We ran r2SCAN+rVV10 on Be1 C1 N2 in P3₂21, no. 154 and found that its E_f is -0.35 eV atom⁻¹.